Computed values

Formula; Space group; Case; Functional; Remark; Result
GeSi2N4; Pm; -; DFT-LDA; -; harmonic mean of the directional hole effective masses 1.094 m0
sodium gallium fluoride Na3GaF6; Fm-3m; constrained to the Na3InF6 lattice; AM05; doubtful; harmonic mean of the directional hole effective masses 4.023 m0
magnesium zinc selenide MgZnSe2; Cm; -; DFT (PBEsol); -; harmonic mean of the directional hole effective masses 0.380 m0
SiGe; P21/m; +2.4% biaxial strain parallel to (001), zero out-of-plane strain; DFT (PBE); doubtful: the gap is so narrow that the bands may be inverted; harmonic mean of the directional hole effective masses 0.101 m0
ringwoodite (Mg2SiO4); -; uniaxially strained by -1.6% along [110]; DFT-LDA; -; "harmonic mean of the directional hole effective masses 1.991 m0; ΔE vs. the undeformed cell 2.338 meV/atom; σ_uniaxial (tensile > 0) -5.176 GPa"
GaLu3O6; R3; -; DFT (PBEsol); doubtful; harmonic mean of the directional hole effective masses 2.362 m0
YSc2BN4; Cm; at 6 GPa; AM05; -; harmonic mean of the directional hole effective masses 0.712 m0
lead tin titanium oxide Pb2SnTiO6; R3m; uniaxially strained by +1.6% along [0001]; DFT (PBE); -; "harmonic mean of the directional hole effective masses 0.961 m0; ΔE vs. the undeformed cell 1.664 meV/atom; σ_uniaxial (tensile > 0) 2.651 GPa"
Mg3Ga2N4; C2/c; -; DFT (PBE); -; harmonic mean of the directional hole effective masses 0.374 m0
barium zirconium oxide Ba2Zr7O16; R-3; -; DFT (PBE); -; harmonic mean of the directional hole effective masses 2.555 m0
Zn3SeTe2; P3m1; under biaxial strain of +2% in the (0001) plane; DFT-LDA; -; harmonic mean of the directional hole effective masses 0.198 m0
GaAl5As6; Pmm2; -; GLLB-SC; -; harmonic mean of the directional hole effective masses 0.250 m0